First-principles data

According to SCAN, In2SeS [P4/mmm, No. 123] has a density of states N(E) averaged over approximately E_F ± 0.4 eV of 0.423 states/eV per atom.
According to WC, a (11-20) slab of rhombohedral LaOF [R-3m, No. 166] (8.0 Å thick layer) has an ionisation energy of 4.65 eV.
At the HSE06@PBE level, a freestanding sheet of InGaSe2 [Pm, No. 6] (1L nanosheet) shows a calculated E_g (direct) of 2.567 eV.
According to PET-OMat-S (machine-learned potential), a (0001) slab of corundum-type In2O3 (9.7 Å thick layer) has a surface formation energy of 1.04 J/m^2.
At the PBE level, a (111) slab of L12-ordered Fe3Pt (4.3 Å thick layer) shows a density of states N(E) averaged over approximately E_F ± 0.2 eV of 1.237 states/eV per atom, an electron spin polarization in an energy window around E_F of -71.60 % and a largest local magnetic moment (spin contribution) of 2.850 μB.
At the LDA level, a (110) slab of LaH3 [Fm-3m, No. 225] (7.9 Å thick layer) shows an ionisation energy of 3.13 eV.
At the PBE level, the (100) surface of HfZrO4 [Pmmn] (3.6 Å film) (remark: doubtful: it includes the strain energy of another functional's geometry) shows a surface formation energy of 0.80 J/m^2.
At the r2SCAN level, the (010) surface of TaNbN2 [Pmm2] (4.4 Å film) shows a density of states N(E) averaged over approximately E_F ± 0.2 eV of 0.902 states/eV per atom.
At the PBEsol level, a (010) slab of Ga4PAsSb2 [Cm, No. 8] (4.1 Å thick layer) shows an electron affinity of 3.80 eV.
At the PET-OMat-S (machine-learned potential) level, a (11-20) slab of Co2PBr [P-6m2, No. 187] (6.5 Å thick layer) shows a surface formation energy of 0.58 J/m^2.
According to PBE, the (11-20) surface of Ga2NP [R3m] (3.6 Å film) has an ionisation energy of 5.67 eV.
At the PBEsol level, CuNiSe2 [P3m1, No. 156] shows a density of states N(E) averaged over approximately E_F ± 0.4 eV of 0.558 states/eV per atom.